gaseous LaCp3 (name: tris(cyclopentadienyl)lanthanum) was studied in binary-encounter-Bethe (BEB) theory on G0W0 levels//ωB97X-D3(BJ) (remark: not checked against measurements), where its total electron ionization cross section at 8 eV equals 0.114 Å², its total electron ionization cross section at 10 eV equals 2.08 Å², its total electron ionization cross section at 12 eV equals 4.54 Å², its total electron ionization cross section at 15 eV equals 9.74 Å², its total electron ionization cross section at 20 eV equals 18.7 Å² and its total electron ionization cross section at 30 eV equals 31.5 Å².

Within binary-encounter-Bethe (BEB) theory on Hartree-Fock orbitals with an ωB97M-V threshold, gaseous MoO2(NH2)(iPr-amd) (name: amido(N,N'-diisopropylacetamidinato)dioxomolybdenum) (remark: not checked against measurements) is found to have a total electron ionization cross section at 8 eV of 0.00458 Å², a total electron ionization cross section at 10 eV of 0.357 Å², a total electron ionization cross section at 12 eV of 0.847 Å², a total electron ionization cross section at 15 eV of 2.82 Å², a total electron ionization cross section at 20 eV of 9.17 Å² and a total electron ionization cross section at 30 eV of 19.5 Å².

Within binary-encounter-Bethe (BEB) theory on G0W0 levels//ωB97X-D3(BJ), gaseous Ga(C5Me5)Me2 (name: dimethyl(pentamethylcyclopentadienyl)gallium) (remark: not checked against measurements) is found to have a total electron ionization cross section at 8 eV of 0.220 Å², a total electron ionization cross section at 10 eV of 1.26 Å², a total electron ionization cross section at 12 eV of 2.66 Å², a total electron ionization cross section at 15 eV of 6.43 Å², a total electron ionization cross section at 20 eV of 14.9 Å² and a total electron ionization cross section at 30 eV of 26.7 Å².

Within binary-encounter-Bethe (BEB) theory on G0W0 levels//ωB97X-D3(BJ), gaseous CaBr (name: calcium monobromide) (remark: not checked against measurements) is found to have a total electron ionization cross section at 8 eV of 0.905 Å², a total electron ionization cross section at 10 eV of 1.77 Å², a total electron ionization cross section at 12 eV of 3.33 Å², a total electron ionization cross section at 15 eV of 5.34 Å², a total electron ionization cross section at 20 eV of 7.45 Å² and a total electron ionization cross section at 30 eV of 9.31 Å².

gaseous Ta(SH) (name: (sulfanyl)tantalum) was studied in binary-encounter-Bethe (BEB) theory on G0W0 levels//ωB97X-D3(BJ) (remark: not checked against measurements; a ground state's spin is unsure), where its total electron ionization cross section at 8 eV equals 0.424 Å², its total electron ionization cross section at 10 eV equals 1.68 Å², its total electron ionization cross section at 12 eV equals 3.15 Å², its total electron ionization cross section at 15 eV equals 5.26 Å², its total electron ionization cross section at 20 eV equals 7.90 Å² and its total electron ionization cross section at 30 eV equals 10.6 Å².

Within binary-encounter-Bethe (BEB) theory on G0W0 levels//ωB97X-D3(BJ), gaseous Si(NHtBu) (name: (tert-butylamido)silicon) (remark: not checked against measurements) is found to have a total electron ionization cross section at 8 eV of 0.417 Å², a total electron ionization cross section at 10 eV of 0.971 Å², a total electron ionization cross section at 12 eV of 1.89 Å², a total electron ionization cross section at 15 eV of 3.84 Å², a total electron ionization cross section at 20 eV of 7.89 Å² and a total electron ionization cross section at 30 eV of 13.4 Å².

Within binary-encounter-Bethe (BEB) theory on G0W0 levels//ωB97X-D3(BJ), gaseous AlMe(OSiMe3) (name: methyl(trimethylsiloxo)aluminium) (remark: not checked against measurements) is found to have a total electron ionization cross section at 8 eV of 0.0803 Å², a total electron ionization cross section at 10 eV of 0.438 Å², a total electron ionization cross section at 12 eV of 1.16 Å², a total electron ionization cross section at 15 eV of 3.41 Å², a total electron ionization cross section at 20 eV of 8.52 Å² and a total electron ionization cross section at 30 eV of 15.4 Å².

Within binary-encounter-Bethe (BEB) theory on G0W0 levels//ωB97X-D3(BJ), gaseous LuS (name: lutetium monosulfide) (remark: not checked against measurements) is found to have a total electron ionization cross section at 8 eV of 0.155 Å², a total electron ionization cross section at 10 eV of 1.44 Å², a total electron ionization cross section at 12 eV of 2.98 Å², a total electron ionization cross section at 15 eV of 4.85 Å², a total electron ionization cross section at 20 eV of 7.00 Å² and a total electron ionization cross section at 30 eV of 9.33 Å².

gaseous Mg(NHMe)(NEtMe) (name: (ethylmethylamido)(methylamido)magnesium) was studied in binary-encounter-Bethe (BEB) theory on G0W0 levels//ωB97X-D3(BJ) (remark: not checked against measurements), where its total electron ionization cross section at 8 eV equals 0.0753 Å², its total electron ionization cross section at 10 eV equals 0.910 Å², its total electron ionization cross section at 12 eV equals 1.89 Å², its total electron ionization cross section at 15 eV equals 4.09 Å², its total electron ionization cross section at 20 eV equals 8.71 Å² and its total electron ionization cross section at 30 eV equals 15.1 Å².

Within binary-encounter-Bethe (BEB) theory on G0W0 levels//ωB97X-D3(BJ), gaseous TaCl2Br2 (name: dibromodichlorotantalum) (remark: not checked against measurements) is found to have a total electron ionization cross section at 8 eV of 0.0731 Å², a total electron ionization cross section at 10 eV of 0.314 Å², a total electron ionization cross section at 12 eV of 0.787 Å², a total electron ionization cross section at 15 eV of 3.77 Å², a total electron ionization cross section at 20 eV of 8.95 Å² and a total electron ionization cross section at 30 eV of 15.1 Å².

gaseous ZrBr (name: zirconium monobromide) was studied in binary-encounter-Bethe (BEB) theory on G0W0 levels//ωB97X-D3(BJ) (remark: not checked against measurements; a ground state's spin is unsure), where its total electron ionization cross section at 8 eV equals 0.588 Å², its total electron ionization cross section at 10 eV equals 1.67 Å², its total electron ionization cross section at 12 eV equals 3.20 Å², its total electron ionization cross section at 15 eV equals 5.50 Å², its total electron ionization cross section at 20 eV equals 8.09 Å² and its total electron ionization cross section at 30 eV equals 10.6 Å².

Within binary-encounter-Bethe (BEB) theory on G0W0 levels//ωB97X-D3(BJ), gaseous RuF (name: ruthenium monofluoride) (remark: not checked against measurements) is found to have a total electron ionization cross section at 8 eV of 0.00763 Å², a total electron ionization cross section at 10 eV of 0.405 Å², a total electron ionization cross section at 12 eV of 1.12 Å², a total electron ionization cross section at 15 eV of 2.35 Å², a total electron ionization cross section at 20 eV of 4.13 Å² and a total electron ionization cross section at 30 eV of 6.27 Å².